First-principles data

## F6 Ge1 Sr1 (Fm-3m, #225)
DD-r2SCANH+SOC results
computed band gap: 13.46 eV

## Co1 Dy1 Si3 (I4mm, #107)
HSE06 results
density of states within about 0.2 eV of the Fermi energy: 0.834 states/eV per atom
near-EF spin polarization: -74.77 %
largest local spin magnetic moment μ_spin: 4.694 μB

## Lu4 S1 Se5 (P-1, #2)
PBEsol results
isotropic aggregate VS: 2.154 km/s
Debye temperature ΘD from the average sound velocity: 241.9 K

## Cd1 Mg1 Pb1 Te4 Zn1 (P2/m, #10), on the lattice of MgPbCdSnTe4
MACE-MPA-0 (machine-learned potential) results
remark: without LO-TO splitting
ω_max(Γ): 242 cm-1

## CsPbO6I (P312), on the lattice of CsGeO6I
PBEsol+D3 results
computed minimum direct band gap: 2.312 eV

## Ga1 In4 N6 Y1 (C2/m, #12)
RS-DDH results
computed band gap: 0.90 eV

## Ba1 F6 Mo1 (R-3, #148)
optB88-vdW results
remark: doubtful: it includes the strain energy of another functional's geometry
formation energy per atom: -3.14 eV/atom

## Ge1 Mn2 Ni1 (P4/mmm, #123)
LDA results
total magnetic moment per atom: 1.38 Bohr magnetons per atom